DFT results

compound, space group, method, remark, Mg₂ScCd–Al₂ScCd mixing energy (I4/mmm endmembers as reference) [meV per atom]
Cd₂Sc₂AlMg₃, "Immm, No. 71", r²SCAN-L, doubtful: the cell and its end members may not have kept one structure, -28.71
Cd₂Sc₂Al₃Mg, "Immm, No. 71", r2SCAN meta-GGA, doubtful: the cell and its end members may not have kept one structure, 17.10